First-principles data

hydroxyl-covered monoclinic HfO$_2$(-111) with OH densities of 2.3 nm⁻² (terminal) and 2.3 nm⁻² (bridging), F atom (bonded to Cl, and to Hf of the surface) of intact adsorbed ClF3, θ = 0.76 nm⁻² | PBEsol ΔSCF on r2SCAN+rVV10 geometries (remark: its lab check passed, but had no case like this; partly dissociated, with a bond stretched by over 18%; at best metastable, as a reacted form is lower; less sure, as electrons probably drifted into a level that the hole pulls down) | binding energy E$_b$ of the fluorine 1s level with respect to the vacuum level of the surface without adsorbates (calibrated to one measured line): 690.78 eV
F-terminated amorphous Al$_2$O$_3$ (7.2 F nm⁻²), F atom (bonded to Xe, and to Al of the surface) of intact adsorbed XeF2, θ = 0.90 nm⁻² | HSE06 ΔSCF on r2SCAN+rVV10 geometries (remark: its lab check passed, but had no case like this; one small patch, and a learned potential made the glass; the surface is metastable, as it has a lower form; at best metastable, as a reacted form is lower; less sure, as electrons probably drifted into a level that the hole pulls down) | binding energy E$_b$ of the fluorine 1s level with respect to the vacuum level of the surface without adsorbates (calibrated to one measured line): 692.67 eV
dried amorphous SiO$_2$ surface with strained, exposed Si and a free OH density of 1.4 nm⁻², F atom (in FN; bonded to N; accepting an H bond from O) of reacted NF3 (split into FNO (with O from the slab, with no bond to the surface) and 2 × F (on Si)), θ = 0.69 nm⁻² | r2SCAN ΔSCF on r2SCAN+rVV10 geometries (remark: its lab check passed, but had no case like this; one small patch, and a learned potential made the glass; the surface is metastable, as it has a lower form; other products may be lower; less sure, as electrons probably drifted into a level that the hole pulls down) | binding energy E$_b$ of the fluorine 1s level with respect to the vacuum level of the surface without adsorbates (calibrated to one measured line): 690.29 eV